{"formula": "bixbyite In2O3", "sg": "Ia-3, no. 206", "case": "Mo-vacancy pair (Mo(In)–Vac(In)), charge +1, spin 1/2, on the In site with 6 O at a mean 2.18 Å and the In site with 6 O at a mean 2.19 Å, about C1 symmetry, nucleus: In with 6 O at 2.11 to 2.27 Å, 2.22 Å from the atom with the most spin", "xc": "hybrid DFT (HSE06)", "remark": "this charge is never the stable one; the isotropic part lacks core polarization", "¹¹⁵In HFC tensor principal value closest to zero [MHz]": -69.8, "¹¹⁵In A-tensor principal component (middle in magnitude) [MHz]": -71.4, "largest-magnitude principal component of the indium-115 hyperfine interaction [MHz]": -78.3}